First-principles data

r²SCAN+D3(BJ) predicts that Sc3TeS2 (P-3m1) (at 1 GPa) has a computed VBM–CBM gap of 0.00 eV. sX-LDA predicts that Na2CN2 (C2/m) has a computed VBM–CBM gap of 3.98 eV. HSE gives Pt$_{4}$Ni$_{3}$Sn (I4/mmm) (ferromagnetic (100) planes stacked antiferromagnetically) a computed VBM–CBM gap of 0.00 eV. HSE predicts that B$_{5}$P$_{2}$Bi$_{2}$Sb (R3m) (ε$_{biax}$ = -1.2% in the (11$\bar{2}$0) plane) has a computed VBM–CBM gap of 0.53 eV.